Computed values

## PdNi3Ge2Si2 [Pm], at 7.5 GPa
DFT-PBEsol results
cell parameter a: 5.432 Å
lattice constant b: 3.242 Å
cell parameter along the c axis: 5.741 Å
theoretical density: 7.948 g/cm3
nearest-neighbor distance averaged over all atoms: 2.314 Å
minimum distance from Pd to its nearest neighbors: 2.421 Å